With r²SCAN, we obtain for Ag$_{4}$TeS$_{5}$ [I4/m] an E$_{f}$ of 0.0 eV/atom.
Calculations on free carriers (electrons) in Ag$_{2}$BiScSe$_{4}$ [P2/m] with HSE06 + spin-orbit coupling yield a 600 K Seebeck coefficient when doped to 1e+18 carriers per cubic centimeter of -562 μV K⁻¹, a 600 K Seebeck coefficient when doped to 1e+19 carriers per cubic centimeter of -374 μV K⁻¹, a 600 K Seebeck coefficient when doped to 1e+20 carriers per cubic centimeter of -217 μV K⁻¹ and a 600 K Seebeck coefficient when doped to 1e+21 carriers per cubic centimeter of -78 μV K⁻¹.
Calculations on Cs$_{2}$Ag$_{2}$ZrTe$_{4}$ [C222] (at 300 K) with r2SCAN+rVV10 yield a lattice thermal conductivity κ$_{L}$ in the a direction of 0.74 W/(m K), a phonon thermal conductivity along b of 0.56 W/(m K) and a κ$_{L}$ along c of 0.73 W/(m K).
Calculations on ScAsS$_{3}$ [Pnma] (at 300 K) with r2SCAN+rVV10 yield a median mean free path (MFP) of heat-conducting phonons of 16 nm, a median group speed of heat-conducting phonon modes of 2.2 km/s and a median lifetime of heat-carrying phonons of 6.8 ps.
With HSE06 + spin-orbit coupling, we obtain for p-type transport in MgMoTeO$_{6}$ [P2$_{1}$2$_{1}$2] a 600 K Seebeck coefficient when doped to 1e+18 carriers per cubic centimeter of 830 μV K⁻¹, a 600 K Seebeck coefficient when doped to 1e+19 carriers per cubic centimeter of 632 μV K⁻¹, a 600 K Seebeck coefficient when doped to 1e+20 carriers per cubic centimeter of 433 μV K⁻¹ and a 600 K Seebeck coefficient when doped to 1e+21 carriers per cubic centimeter of 235 μV K⁻¹.
Calculations on p-type transport in OsPS [P2$_{1}$/c] with r2SCAN + spin-orbit coupling (remark: The undoped crystal's own electrons and holes change the coefficient by 10 μV/K or more up to 10¹⁹ per cm³ at 900 K, and the second set's often at heavier doping and lower temperature too. Those values hang on the gap, and on giving electrons and holes the same relaxation time. r2SCAN usually makes a gap too narrow. HSE06 gives these bands a gap of 1.56 eV) yield a 600 K Seebeck coefficient when doped to 1e+18 carriers per cubic centimeter of 764 μV K⁻¹, a 600 K Seebeck coefficient when doped to 1e+19 carriers per cubic centimeter of 566 μV K⁻¹, a 600 K Seebeck coefficient when doped to 1e+20 carriers per cubic centimeter of 370 μV K⁻¹ and a 600 K Seebeck coefficient when doped to 1e+21 carriers per cubic centimeter of 180 μV K⁻¹.
With r²SCAN, we obtain for NpPS4 [I41/acd] an rms atomic displacement of neptunium per Cartesian direction at 298 K of 0.100 Å, an rms atomic displacement of phosphorus per Cartesian direction at 298 K of 0.098 Å and an rms atomic displacement of sulfur per Cartesian direction at 298 K of 0.115 Å.
With r²SCAN, we obtain for Li$_{4}$RuTcO$_{6}$ [C2] an average on-site IFC (Li) of 55 N/m, an average on-site IFC (Ru) of 497 N/m, an average on-site IFC (Tc) of 488 N/m and an average on-site IFC (O) of 204 N/m.
Calculations on Sr3Al2P4 [C2/c] with r²SCAN yield a Frohlich constant for electrons of 1.29, a binding energy of the electron polaron of 43 meV, an e⁻ polaron eff. mass of 0.94 m_0, a Frohlich coupling strength for holes of 1.05, a hole polaron binding energy of 36 meV and a m$_{pol}$ (holes) of 0.56 m_0.
With r²SCAN, we obtain for GdRu2B2 [Fddd] a F$_{vib}$ including zero-point energy at 50 K of 56 meV/atom, a F$_{vib}$ including zero-point energy at 100 K of 54 meV/atom, a F$_{vib}$ including zero-point energy at 200 K of 40 meV/atom, a F$_{vib}$ including zero-point energy at 298 K of 18 meV/atom, a F$_{vib}$ including zero-point energy at 600 K of -88 meV/atom and a F$_{vib}$ including zero-point energy at 1000 K of -284 meV/atom.
Calculations on Ca$_{3}$NiTiO$_{6}$ [R$\bar{3}$c] (at 300 K) with r2SCAN+U yield a phonon frequency below which 50% of the heat is carried of 70 1/cm and a phonon frequency below which 90% of the heat is carried of 233 1/cm.
Calculations on swedenborgite NaBe$_{4}$SbO$_{7}$ with HSE yield an ε$_{∞}$ of 3.07, a RI of 1.75, a birefringence of 0.003, a normal-incidence reflectance below the band gap of 0.075 and a high-frequency polarizability α$_{∞}$ of 11.0 Å³ per formula unit. In the lab, NaBe4SbO7 (P63mc) shows a refractive index of 1.7791 (swedenborgite, single crystal, at 486 nm, along c).